{"formula": "monoclinic HfO2", "case": "Re at the Hf position, spin-polarized, total moment 1 μB at charge state -4 and 0 μB at charge state -5", "xc": "DD-r2SCAN", "remark": "an unsure charge correction; such values missed their lab check", "vertical optical emission energy, conduction band to defect, charge -4 before capture [eV]": 0.11, "vertical excitation energy from the defect level to the CBM, initial charge state -5 [eV]": 1.77}